DFT results

At the PBEsol+DMFT level, Ba2CaMnO6 [Fm-3m, no. 225] shows a largest paramagnetic-state d-shell local moment at long times of 1.195 Bohr magnetons, a largest instantaneous d-shell magnetic moment of 2.138 Bohr magnetons and a quasiparticle mass renormalisation of 1.771.

At the PBEsol+DMFT level, Cr2NiAu [P4/mmm] (+1.2% uniaxial strain along [110]) shows a largest paramagnetic-state d-shell local moment at long times of 3.460 Bohr magnetons and a largest instantaneous d-shell magnetic moment of 3.723 Bohr magnetons.

At the PBEsol+DMFT level, Cr3NbZr2N6 [P3m1, no. 156] shows a largest paramagnetic-state d-shell local moment at long times of 2.458 Bohr magnetons and a largest instantaneous d-shell magnetic moment of 2.793 Bohr magnetons.

At the PBEsol+DMFT level, Rb2PdPtO4 [Amm2, no. 38] (+2.4% biaxial strain in the (100) plane, other dimensions held) shows a largest paramagnetic-state d-shell local moment at long times of 0.061 Bohr magnetons, a largest instantaneous d-shell magnetic moment of 0.906 Bohr magnetons and a quasiparticle mass renormalisation of 1.007.

At the PBEsol+DMFT level, Nb2Sn2S7Se [P3m1, no. 156] shows a largest paramagnetic-state d-shell local moment at long times of 0.248 Bohr magnetons, a largest instantaneous d-shell magnetic moment of 1.690 Bohr magnetons and a quasiparticle mass renormalisation of 1.172.

At the PBEsol+DMFT level, ZrMoSi [I4/mmm, no. 139] shows a largest paramagnetic-state d-shell local moment at long times of 0.064 Bohr magnetons, a largest instantaneous d-shell magnetic moment of 1.723 Bohr magnetons and a quasiparticle mass renormalisation of 1.056.

At the PBEsol+DMFT level, NiBiO4 [I41md, no. 109] shows a largest paramagnetic-state d-shell local moment at long times of 0.826 Bohr magnetons and a largest instantaneous d-shell magnetic moment of 1.392 Bohr magnetons.

At the PBEsol+DMFT level, NbMoF6 [Fm-3m] shows a largest paramagnetic-state d-shell local moment at long times of 2.850 Bohr magnetons and a largest instantaneous d-shell magnetic moment of 2.932 Bohr magnetons.

At the PBEsol+DMFT level, Fe2Mn3Pt2Ni [Amm2, no. 38] shows a largest paramagnetic-state d-shell local moment at long times of 3.190 Bohr magnetons and a largest instantaneous d-shell magnetic moment of 3.447 Bohr magnetons.

At the PBEsol+DMFT level, Ti2TaV3C4 [P-3m1, no. 164] (at 16 GPa) shows a largest paramagnetic-state d-shell local moment at long times of 0.459 Bohr magnetons, a largest instantaneous d-shell magnetic moment of 1.826 Bohr magnetons and a quasiparticle mass renormalisation of 1.397.

According to PBEsol+DMFT, H2TaNbO6 [R3, no. 146] has a largest paramagnetic-state d-shell local moment at long times of 0.000 Bohr magnetons and a largest instantaneous d-shell magnetic moment of 1.340 Bohr magnetons.

At the PBEsol+DMFT level, Cs2CrF5 [P4/mmm, no. 123] (on the lattice of Cs2MoF5) shows a largest paramagnetic-state d-shell local moment at long times of 2.933 Bohr magnetons and a largest instantaneous d-shell magnetic moment of 3.013 Bohr magnetons.